crystal; case; functional; remark; result
Al(111)/w-Al0.67Sc0.33N(0001)/Al(111) capacitor in short circuit; 8 cation planes thick, ordered alloy with zigzag chains of the rarer cation, fcc Al strained to fit the film, abrupt single-domain model, with 1/3 N removed and 1/3 O added for each outermost cation at its top interface, polarized away from the top interface; r²SCAN+rVV10; not checked against measurements; out-of-plane electric field Ez inside the film (negative if antiparallel to P) 1.5 MV/cm
gaseous AlMe(NMe2)2; name: bis(dimethylamido)(methyl)aluminium; B2GP-PLYP-D3(BJ)//ωB97X-D3(BJ); not checked against measurements; IP_ad 7.52 eV